{"formula": "ScPtGe", "sg": "Pnma, #62", "case": "(001) surface plane, 7.4 Å thick layer", "xc": "HSE06", "E_vac − E_F [eV]": 3.53}
{"formula": "Ni4ZnO5", "case": "(001) film, about 7 Å thick ({110} on the underlying cubic axes)", "xc": "PBEsol+SOC", "remark": "not the ground state", "E_vac − E_F [eV]": 4.57}
{"formula": "MnPt6Zn5", "sg": "Cmmm", "case": "(010) surface, 6.0 Å film", "xc": "HSE06", "remark": "not the ground state", "E_vac − E_F [eV]": 4.71}
{"formula": "Mg2Y3In", "sg": "P4/mmm, #123", "case": "(110) surface plane, 5.3 Å thick layer", "xc": "AM05", "E_vac − E_F [eV]": 3.03}
{"formula": "Ti3Ni", "case": "(001) film, about 8 Å thick, with Pt for the outermost Ni", "xc": "PBEsol", "E_vac − E_F [eV]": 4.17}
{"formula": "RuI3", "sg": "R-3, #148", "case": "nanosheet, thickness of 5 layers", "xc": "r²SCAN+rVV10+SOC", "E_vac − E_F [eV]": 5.48}
{"formula": "Ba3Ag2Sn2", "case": "(001)-oriented slab, ca. 8 Å thick, in the ordered crystal's own setting, outermost Sn sites occupied by Pb", "xc": "rev-vdW-DF2", "E_vac − E_F [eV]": 3.01}
{"formula": "rock salt CdO", "case": "(001) surface plane, 21.2 Å thick layer", "xc": "PBEsol", "remark": "doubtful", "E_vac − E_F [eV]": 4.96}